PBEsol gives Ir/Co3/Cu2 a stored elastic energy (magnetic layer + capping layer) of 2.31 J m⁻².

PBEsol predicts that the Ru/Co₃/Ru₁/Ag₁ stack under +0.5% strain has a stored elastic energy (magnetic layer + capping layer) of 2.04 J m⁻².

PBEsol gives Cu/Ni3/Co1/Re1/Zn1 at +2% strain a stored elastic energy (magnetic layer + capping layer) of 1.84 J m⁻².

PBEsol gives the Cu (substrate)/Co₁/Ni₃/Co₁/Rh₁/Cu₂/Zn₁ heterostructure strained by +2% a stored elastic energy (magnetic layer + capping layer) of 1.22 J m⁻².